## hexagonal CoCN2 [P6_3/mmc, hexagonal], neutral Co monovacancy, 32-atom cell
HSE06 hybrid DFT results
near-Fermi-level density of states (DOS, window half-width ≈ 0.4 eV): 0.221 states/eV per atom

## SrCaRuGa [Pm]
DFT (PBEsol) results
near-Fermi-level density of states (DOS, window half-width ≈ 0.4 eV): 0.681 states/eV per atom
alloy formation enthalpy from the R3m parent compounds Sr2RuGa and Ca2RuGa: 4.715 meV/atom

## orthorhombic CrFe2Rh3 (010) [Cmmm, orthorhombic], 11.2 Å film
DFT (PBEsol) results
remark: doubtful
net magnetization: 1.1 Bohr magnetons per atom

## tetragonal FeNi4Pt4 [I4/mmm, tetragonal]
EAM (force field) results
c44: 81.58 GPa
highest phonon frequency at q = 0 for the cell used in the calculation: 252.9 cm⁻¹
alloy formation enthalpy from the I4/mmm parent compounds Fe5Pt4 and Ni5Pt4: 2.096 meV/atom
Poisson's ratio (Hill): 0.375
polycrystalline longitudinal sound velocity: 4.147 km s⁻¹
v_t (polycrystal): 1.853 km s⁻¹

## rhombohedral V2CS2 [R-3m, rhombohedral], Se at the S position, 1 in 14
r²SCAN+rVV10 results
substitution energy E_sub: 0.4 eV

## tetragonal AcZnAsO [P4/nmm, tetragonal]
HSE06 hybrid DFT results
V/N: 20 Å³/atom

## tetragonal TiNi9Zn2 [P4/mmm, tetragonal], neutral Zn monovacancy, 48-atom cell, from the pure elements
SevenNet-0 (machine-learned potential) results
formation energy E_f: 2.2 eV

## rhombohedral Ba4HfRu3O12 [R-3m, rhombohedral]
DFT (PBEsol) results
net magnetization: 0.2 Bohr magnetons per atom

## MgIn2 [Cm], (010) surface, 8.4 Å film
HSE06 hybrid DFT results
theoretical VBM–CBM gap: 0.0 eV

## tetragonal ScTiAg4 [P4/mmm, tetragonal]
DFT (PBEsol) results
theoretical VBM–CBM gap: 0.0 eV

## tetragonal Rb2GeCl4Br2 [I4/mmm, tetragonal]
r2SCAN meta-GGA results
theoretical largest spacing between adjacent energy levels near the Fermi level: 2.761 eV
theoretical gap between the highest occupied and lowest unoccupied levels: 1.809 eV

## orthorhombic KSn2I5 [Fmmm, orthorhombic], Pb at the Sn position, 1 in 8
r2SCAN meta-GGA results
remark: doubtful: the cells may differ in a second way, such as a distortion that only some of them made, so their differences needn't come from the stated change
unit cell dimension a: 12.92 Å
length of lattice vector b: 12.70 Å